Calculated properties

| crystal | symmetry | functional | magnetic moment per atom [μB/atom] |
|---|---|---|---|
| CsNaSn₂ | I4₁/acd, No. 142 | r²SCAN | 0.0 |
| double perovskite La₂FeCrO₆ | P2₁/c, No. 14 | r2SCAN+U | 0.2 |